DFT results

r2SCAN on HSE06 geometries predicts that a complex of zinc substituting for aluminum and zinc substituting for aluminum in α-aluminum(III) oxide (space group R-3c) (charge +1, spin 3/2, about C1 symmetry, nucleus: Zn with 6 O at 1.92 to 2.14 Å, part of the defect, 2.05 Å from the atom with the most spin) (remark: the ground state is unsure; the isotropic part lacks core polarization) has a ⁶⁷Zn Fermi contact parameter a of -27.3 MHz and an axial component (A∥ − A_iso)/2 of the ⁶⁷Zn hyperfine tensor of 2.30 MHz.
PBEsol on HSE06 geometries gives a complex of copper substituting for zinc and sulfur substituting for oxygen in zincite (zinc monoxide) (charge +1, spin 1, about Cs symmetry, nucleus: Zn with 4 O at 1.94 to 2.03 Å, 3.03 Å from the atom with the most spin) (remark: another electronic state than HSE06's; the isotropic part lacks core polarization) a ⁶⁷Zn Fermi contact parameter a of -2.66 MHz and an axial component (A∥ − A_iso)/2 of the ⁶⁷Zn hyperfine tensor of 0.55 MHz.
r2SCAN on HSE06 geometries predicts that a complex of hafnium substituting for aluminum and zinc substituting for aluminum in wurtzite aluminium nitride (space group P6₃mc) (charge +1, spin 1/2, about Cs symmetry, nucleus: Zn with 4 N at 1.96 to 2.19 Å, part of the defect, 2.19 Å from the atom with the most spin) (remark: the isotropic part lacks core polarization) has a ⁶⁷Zn Fermi contact parameter a of -47.5 MHz and an axial component (A∥ − A_iso)/2 of the ⁶⁷Zn hyperfine tensor of 9.35 MHz.
r2SCAN on HSE06 geometries gives a complex of iron substituting for gallium and zinc substituting for gallium in monoclinic gallium sesquioxide (charge +2, spin 3, on the Ga site with 4 O at a mean 1.84 Å and the Ga site with 6 O at a mean 2.00 Å, about C1 symmetry, nucleus: Zn with 4 O at 1.89 to 2.00 Å, part of the defect, 3.3 Å from the atom with the most spin) (remark: the ground state is unsure; the isotropic part lacks core polarization) a ⁶⁷Zn Fermi contact parameter a of -1.86 MHz and an axial component (A∥ − A_iso)/2 of the ⁶⁷Zn hyperfine tensor of 0.48 MHz.